First-principles data

formula & symmetry & system & method & remark & result \\
\hline
Y2Si2O7 & Fd-3m, no. 227 & +1% strain along [110], no Poisson relaxation & DFT (r2SCAN) & doubtful & harmonic mean of the directional hole effective masses 1.506 m0 \\
SrAg2Ga3 & P6/mmm & - & rMGGAC & - & D(E) averaged from about 0.2 eV below to about 0.2 eV above EF 0.265 states/eV per atom \\
TlAt & Fm-3m, no. 225 & - & DFT-PBEsol & - & harmonic mean of the directional hole effective masses 0.266 m0; G_VRH 7.31 GPa; polycrystalline Young's modulus (Hill) 19.32 GPa; C11 47.68 GPa; C12 3.14 GPa \\
V8CrRe & C2/m, no. 12 & - & DFT-PBEsol & without LO-TO splitting & highest Γ-point phonon frequency 304 cm⁻¹ \\